Calculated properties

* Hf3CN2 (P-3m1), neutral missing Hf atom (next to 6 N), 24-atom cell, μ_i = μ_i(pure element): GGA-PBE formation energy E_f 2.6 eV
* CrF3 (R-3c), neutral Cr interstitial, 32-atom cell, F-rich: GGA-PBEsol formation energy E_f 13.8 eV
* Pd3Ga7 (Im-3m), neutral Ga-on-Pd antisite defect, gallium-rich, 40 atoms/cell: SevenNet-l3i5 (machine-learned potential) formation energy E_f 0.0 eV
* ordered Cs0.5K0.5F (P4/mmm), neutral missing F atom (next to 4 Cs and 2 K), 32-atom cell, μ_i = μ_i(pure element): vdW-DF2 (remark: doubtful: it includes the strain energy of another functional's geometry) formation energy E_f 7.0 eV
* LiLa4CuO8 (Cmmm), neutral F interstitial defect, 28-atom cell, μ_i = μ_i(pure element): DFT-LDA formation energy E_f -1.5 eV
* PdSeS (P21/c), neutral missing Pd atom (site 2 of 2), 24-atom cell, μ_i = μ_i(pure element): PET-OMat-S (machine-learned potential) (remark: doubtful: it includes the strain energy of another functional's geometry) formation energy E_f 1.4 eV
* WSeTe (P63mc), neutral Cu interstitial defect, 24-atom cell, μ_i = μ_i(pure element): PET-OMat-S (machine-learned potential) (remark: doubtful: it includes the strain energy of another functional's geometry) formation energy E_f 1.6 eV
* Cu2ScAlO4 (P2/m), neutral Sc-on-Cu antisite (6-fold site), 32-atom cell, from the pure elements: MACE-MPA-0 (machine-learned potential) formation energy E_f -2.7 eV
* η-Hf3N2 (R-3m), neutral N vacancy, 35-atom cell, N-rich: PET-OMat-S (machine-learned potential) formation energy E_f 3.8 eV
* B4NP3 (Pmm2), neutral B interstitial, 32-atom cell, μ_i = μ_i(pure element): GGA-PBEsol (remark: doubtful: it includes the strain energy of another functional's geometry) formation energy E_f 0.9 eV
* Co3NiSi8 (Pm-3m), neutral Ni-on-Co antisite defect, 24-atom cell, μ_i = μ_i(pure element): DFT-LDA (remark: doubtful: it includes the strain energy of another functional's geometry) formation energy E_f 0.2 eV
* ordered Mg0.2Zn0.8O (Cm), neutral missing Zn atom (site 3 of 4), 30-atom cell, μ_i = μ_i(pure element): GGA-PBEsol formation energy E_f 5.7 eV
* cubic perovskite SrSiO3, neutral missing O atom, 40-atom cell, μ_i = μ_i(pure element): MACE-MPA-0 (machine-learned potential) formation energy E_f 6.0 eV
* Mg6Zn2BN (P4/mmm), neutral missing Zn atom, 40-atom cell, μ_i = μ_i(pure element): GGA-PBE formation energy E_f 0.3 eV
* Zr4Al2CN (P-3m1), neutral Zr-on-Al antisite defect, 32-atom cell, μ_i = μ_i(pure element): GGA-PBEsol formation energy E_f 1.2 eV
* MoN (P63/mmc), neutral missing Mo atom (site 1 of 2), nitrogen-rich, 32 atoms/cell: DFT-LDA formation energy E_f 0.0 eV